HSE06 run on IGZO (InGaZnO₄) in P2/m, No. 10, pair made of a vacancy on the zinc sublattice and hafnium at the indium position, Ga and Zn ordered in rows, charge 0, spin 1/2, on the In site with 6 O at a mean 2.19 Å, about C1 symmetry, nucleus: In with 6 O at 2.11 to 2.24 Å, 4.75 Å from the atom with the most spin (remark: this charge is never the stable one; the isotropic part lacks core polarization) finished: isotropic part of the ¹¹⁵In hyperfine interaction = -8.58 MHz, anisotropic ¹¹⁵In hyperfine interaction constant b (A∥ = a + 2b) = 0.46 MHz
detailed balance with unit sticking on optB88-vdW//rev-vdW-DF2 run on (CH₃)₃CNH₂ adsorbed on the Ni(111) surface (remark: the same calculation in rev-vdW-DF2 missed its lab check on binding energies) finished: common logarithm of the desorption rate coefficient k_des in s⁻¹ at 200 °C = 3.9, common logarithm of the desorption rate coefficient k_des in s⁻¹ at 300 °C = 6.2, common logarithm of the desorption rate coefficient k_des in s⁻¹ at 400 °C = 7.8
harmonic transition-state theory on r2SCAN+rVV10//rev-vdW-DF2 run on reaction Si2H6* → 2 SiH3* on Si-terminated C49-TiSi2(021) (axes a < c < b) (remark: the same calculation in rev-vdW-DF2 missed its lab check on barriers; the path may rise further; only an estimate, as no saddle converged; further bonds break past the saddle) finished: log10 kf(200 °C) in s⁻¹ = 10.4, log10 kf(300 °C) in s⁻¹ = 10.7, log10 kf(400 °C) in s⁻¹ = 10.9, log10 of the site-normalized backward rate constant in s⁻¹ at unit coverages, 300 °C = -4.1, base-10 logarithm of the reactive sticking coefficient at 300 °C = -2.5
r2SCAN+rVV10 with HSE06 band edges + a polaron self-interaction correction run on ZnTe in F-43m, Ge on Te's site (remark: spin-orbit coupling matters here, and is left out; may be too deep) finished: E(-1/-2) - E_VBM = 1.24 eV, E_CBM - E(-1/-2) = 1.08 eV
PBEsol run on tungsten (W) in Im3̄m, No. 229, F_i at the ⟨100⟩ edge dislocation, Burgers vector ⟨100⟩, line along ⟨011⟩, glide plane (011), one defect per 8.9 Å of line finished: shortest bond length of F at the dislocation core = 2.19 angstrom, Löwdin charge on F at the dislocation core = -0.39 e, core-centre distance of the minimum-energy site = 1.7 angstrom, excess Voronoi cell volume at its preferred segregation site in the solute-free core = 14.2 %
rev-vdW-DF2 run on adsorbed layer of AlCl on Al-terminated RuAl(100), 1.07 nm² cell (remark: not checked against measurements) finished: E_ads per adsorbate at 0.9 nm⁻² (average, negative = bound) = -1.45 eV, E_ads per adsorbate at 3.7 nm⁻² (average, negative = bound) = -2.15 eV, E_ads per adsorbate at 4.7 nm⁻² (average, negative = bound) = -2.13 eV, E_ads per adsorbate at 5.6 nm⁻² (average, negative = bound) = -2.06 eV, E_ads per adsorbate at 6.5 nm⁻² (average, negative = bound) = -2.01 eV, E_ads per adsorbate at 8.4 nm⁻² (average, negative = bound) = -1.85 eV
harmonic transition-state theory on r2SCAN+rVV10//rev-vdW-DF2 run on Al(C₂H₅)₂* + CuCl* -> Al(C₂H₅)₂Cl* + Cu* on Al-terminated θ-CuAl₂ (001) (remark: the same calculation in rev-vdW-DF2 missed its lab check on barriers) finished: log10 of the site-normalized forward rate constant in s⁻¹ at unit coverages, 200 °C = 5.9, log10 of the site-normalized forward rate constant in s⁻¹ at unit coverages, 300 °C = 7.1, log10 of the site-normalized forward rate constant in s⁻¹ at unit coverages, 400 °C = 7.9
PBEsol ΔSCF on r2SCAN+rVV10 geometries run on clean Co(0001), C atom (bonded to H and 2 C, and to Co of the surface; one of 2 alike) of intact adsorbed pyrrole, coverage 1.19 per nm² (remark: its lab check passed, but had no case like this) finished: C 1s core-level binding energy (CLBE, Fermi-level reference, aligned to one measured peak) = 284.53 eV